Calculated properties

Crystal; Symmetry; Functional; Result
SnGa2La; P4/mmm; DFT-r2SCAN; states at the Fermi level 0.56 per eV per atom
Pt2Ca2Sr; P4/mbm; DFT-r2SCAN; "field gradient Vzz (Sr) 7.40 ×10²¹ V/m²; field gradient's asymmetry (Sr) 0.00; quadrupole coupling size (Sr) 54.6 MHz; highest NQR line (Sr) 9.10 MHz; field gradient Vzz (Ca) 3.30 ×10²¹ V/m²; field gradient's asymmetry (Ca) 0.00"